We ran AM05 on the (110) surface of VCo3Ga2 in P4/mmm (3.8 Å film) (remark: doubtful: it includes the strain energy of another functional's geometry) and found that its surface energy is 2.25 J/m².
When the point defect V_In^{×} (site 3 of 3) in YSc2In3N6 in Pmm2 (24-atom cell, μi = μi(pure element)) is calculated with HSE06 (remark: doubtful: it includes the strain energy of another functional's geometry), the ΔEf is 5.46 eV.
We ran HSE06 on the point defect V_Ti^{×} (site 2 of 2) in MgZrTiO5 in Cm (48-atom cell, μi = μi(pure element)) and found that its ΔEf is 12.95 eV.
We ran HSE06 on the point defect Au_Ni^{×} in Mg4NiAu2 in R-3m (28-atom cell, μi = μi(pure element)) (remark: doubtful: it includes the strain energy of another functional's geometry) and found that its ΔEf is -0.74 eV.